DFT results

PET-MAD (a learned potential) run on Cu Σ5(100) twist GB + S_i (site 2) finished: ΔE_seg per defect = -0.235 eV, GB energy = 0.703 J m⁻², GB expansion e_GB = 0.591 angstrom
LDA (SIESTA, unrelaxed, minimal basis) run on (10-14) GB in Ru interstitially doped with O at positions 1 and 3 finished: specific resistance = 0.5883 fΩ m²
r2SCAN (VASP, relaxed) run on sample 2 of Si0.5Ge0.5 contacted by amorphous Ti0.50(Si,Ge)0.50 with the Si atom at site 1 of plane 4 (adjacent to 1 Ge and 3 Si) replaced by Se finished: segregation energy E_seg from the bulk = -0.318 eV, electron Schottky barrier shift Δφ_Bn = -0.340 eV, dopant-induced volume change ΔV = 10.2 Å3
a tunnelling model on HSE06 + spin-orbit coupling run on B_Si at the a-Ti0.50Si0.50/Si contact (plane 4, site 1, 4 Si neighbours, sample 26) finished: log10 of the specific contact resistivity in Ω·cm² = -9.03
r2SCAN (our DFT code, on a learned potential's structure) run on Σ5(210) Cu GB with one O_Cu defect at the loose site and another at the tight site finished: specific resistance = 3.627 fΩ m²
PET-MAD (a learned potential, grain ang: 18, relaxed ang: 13) run on Ru (10-11) GB with interstitial C (site 1, 2× supercell) finished: ΔE_seg per defect = -0.451 eV, GB energy = 0.128 J m⁻², GB expansion e_GB = 0.241 angstrom
r2SCAN (our DFT code, on VASP's structure) run on a-Ti0.50(Si,Ge)0.50/Si0.5Ge0.5 (wide contact sample 2, dopant: Sn on Ge, plane 5, site 8, NN: 1 Ge, 3 Si) finished: segregation energy E_seg from the bulk = -0.0547 eV, electron Schottky barrier shift Δφ_Bn = -0.00521 eV
OrbMol (a learned potential, on PBE0 structures) run on pathway for Al(CH3) insertion into the H3Si-SiH3 bond finished: ΔE‡ for insertion = 105.92 kJ mol⁻¹, reaction energy ΔE = -100.39 kJ mol⁻¹, S–T gap of the attacking species = 135.27 kJ mol⁻¹
PET-MAD (a learned potential) run on oxygen on a -0.5% strained platinum (111) surface with a layer of copper just beneath the top atomic layer finished: adsorption energy of oxygen at a coverage of 1/4 ML = -1.88 eV, differential adsorption energy of oxygen on going from 1/4 to 1/2 monolayer = -1.06 eV, differential O adsorption energy from 1/2 to 1 ML = 0.0589 eV, surface-normal vibrational wavenumber of O at 1/4 ML = 458 cm^-1
ωB97M-V (PySCF) run on pathway for AlCl insertion into the H3C-SiH3 bond finished: ΔE‡ for insertion = 186.03 kJ mol⁻¹, reaction energy ΔE = -54.80 kJ mol⁻¹, S–T gap of the attacking species = 321.44 kJ mol⁻¹
r2SCAN (VASP, relaxed) run on P for Si in plane 5 (site 1, with 4 Si as neighbours) at a contact of amorphous Ti0.33Si0.67 on Si, sample 1 finished: segregation energy E_seg from the bulk = -0.35 eV, electron Schottky barrier shift Δφ_Bn = -0.998 eV, dopant-induced volume change ΔV = -0.693 Å3
PET-MAD (a learned potential) run on (11-22) GB in Ru with S and C interstitials at sites 1 and 2 respectively finished: ΔE_seg per defect = -0.511 eV, GB energy = -0.155 J m⁻², GB expansion e_GB = 0.918 angstrom